DFT results

BiAgSeS (P63mc)
functional: HSE06
electronic permittivity: 11.6
refractive index: 3.41
birefringence: 0.733
reflectance below the gap: 0.299
electronic polarisability: 19.2 Å³ per formula unit

Ag3Mg2SbO6 (P3112)
functional: r²SCAN
electronic permittivity: 4.93
ionic permittivity: 3.46
refractive index: 2.22
birefringence: 0.052
reflectance below the gap: 0.144
electronic polarisability: 21.0 Å³ per formula unit

PtCuLa4Ba2O10 (Cmmm)
functional: r²SCAN and HSE06
electronic permittivity: 4.65
ionic permittivity: 23.0
refractive index: 2.16
birefringence: 0.055
reflectance below the gap: 0.134
electronic polarisability: 36.6 Å³ per formula unit

TaKB2O6 (Pmn21)
functional: r²SCAN
remark: has imaginary modes
electronic permittivity: 3.05
ionic permittivity: 8.58
refractive index: 1.75
birefringence: 0.028
reflectance below the gap: 0.074
electronic polarisability: 13.1 Å³ per formula unit